DFT results

Ba$_{2}$GeSi, (010)-oriented film, film thickness ~8 Å, plane indexed on the ordered lattice, Sb replacing the outermost Si atoms; PBE+D3(BJ); density of states within about 0.2 eV of the Fermi level 0.826 states/eV per atom
W3Mo4 (space group C2/m); DFT (PBE); density of states within about 0.2 eV of the Fermi level 0.557 states/eV per atom